First-principles data

Ga₄SeS₃ (P3m1), +0.75% (0001) biaxial strain
functional: PBE0@PBE
calculated energy gap: 2.7 eV

MgCd2S3 (P63mc)
functional: HSE06@PBE
calculated energy gap: 2.6 eV

In₂Al₂P₃Bi (Pm)
functional: WC
calculated energy gap: 0.0 eV

Pb₂SnTiO₆ (P4mm)
functional: HSEsol
calculated energy gap: 3.2 eV